DFT results

At the r2SCAN level, intermetallic Pa3Mn2Al3 in Cmcm shows a ρ of 9.06 g/cc, an energy relative to the most stable decomposition products of 158 meV atom⁻¹, an E_coh per atom of 4.67 eV atom⁻¹ and a Fermi-level density of states of 0.94 per eV per atom.

At the derived from a search for surface states (r2SCAN) level, Cu2SrGeSe4 in Ama2 (remark: may differ on a face or cut of like energy) shows a surface-to-bulk band gap ratio (semilocal DFT) of 0.00 %.